Computed values

Within r²SCAN, against HSE06's band edges, Al(i) in Sc4Hf3O12 (P-1) is found to have a donor level below the CBM of 0.74 eV, an energy of the defect's acceptor level (E_VBM = 0) of 5.28 eV and a min(ET − EV, EC − ET) for the deepest defect level of 0.94 eV.
Within the study of a defect (r²SCAN, against HSE06's band edges, with one trapped carrier's self-interaction removed), B(Si) in silica (SiO2) (Ibam) is found to have a defect formation energy for a midgap Fermi level, minimized over the allowed atomic chemical potentials of 0.70 eV and a ΔHf of the defect at EF = E_VBM + Eg/2 on its energetically preferred site, in its most favorable growth limit of 0.70 eV.
Ca3AlN3 (P21/c) was studied in HSE, where its calculated smallest direct gap equals 3.84 eV.
Within r²SCAN, Hf2Si (P63/mmc) is found to have an incompressibility of 139 GPa.
Within r²SCAN+rVV10, La4Y11S22 (C2/m) is found to have an atomic volume of 24.1 Å³/atom.
Ba4ThO6 (R-3c) was studied in r²SCAN, where its ΔEf equals -3.09 eV per atom.
A neutral Rh vacancy in LaRh3Pb2 (P6/mmm) (Rh-rich) was studied in r²SCAN, where its formation energy equals 0.45 eV.
Within r²SCAN, Ta2Nb3Mo2 (R-3m) (remark: 63% if the elements aren't told apart) is found to have an area fraction of the dominant facet family in the Wulff shape of 32 %.
a Pd5Al2Si(2 0 1) slab (Pbam) was studied in DFT-LDA, where its work function equals 5.11 eV.
a η-Mo3Co3N(1 1 0) slab was studied in r²SCAN+rVV10, where its specific surface energy equals 3.14 J/m2.
ordered CdSe0.5S0.5 (P3m1) was studied in r²SCAN+D4, where its modulus of elasticity in shear equals 15 GPa and its elastic modulus equals 42 GPa.
The (1-11) surface of Pd4Ge (P-1) was studied in RPBE, where its specific surface energy equals 0.92 J/m2.